DFT results

formula, system, method, remark, result
"slab model of the orthorhombic Pca21 Hf0.5Zr0.5O2 (001) surface (free-standing, 6 cation layers)", "polar axis: c, cation order: alternating Hf/Zr planes, H2O uptake per face: 3 per 26 Å² cell, face labels: by as-cut polarization", one-shot HSE06 on r²SCAN+rVV10 orbitals and geometries, "not checked against measurements; the film left that phase as it relaxed, and what it became depends on the search", "surface excess energy per unit area relative to the parent crystal and gaseous H2O at 0 K, averaged over both sides -0.420 J/m^2; E_form from bulk monoclinic P21/c and free molecular H2O at 0 K -48.8 meV per cation"
"slab model of the orthorhombic Pca21 HfO2 (001) surface (free-standing, 6 cation layers)", "polar axis [001], substitutions of 2 F for one O, 1 per side per 26 Å², surfaces named by the polarization before relaxation", one-shot HSE06 on r²SCAN+rVV10 orbitals and geometries, "not checked against measurements; the film left that phase as it relaxed, and what it became depends on the search", "surface excess energy per unit area, averaged over the top and bottom surfaces and referenced to the crystal and free HF and H2O at 0 K -0.221 J/m^2; ΔE vs. bulk m-phase (P21/c) and free HF and H2O at 0 K 11.5 meV per cation"
"slab model of the orthorhombic Pca21 ZrO2 (011) surface (free-standing, 8 cation layers)", "polar c axis, coverage of 3 HCl per 38 Å² on each face", PBEsol on r²SCAN+rVV10 geometries, not checked against measurements; includes the effect of the field from its faces' net charge; it may have no barrier to the lower form; only metastable, "surface excess energy per unit area relative to the parent crystal and gaseous HCl at 0 K, averaged over both sides -0.151 J/m^2; E_form from bulk monoclinic P21/c and free molecular HCl at 0 K 7.8 meV per cation"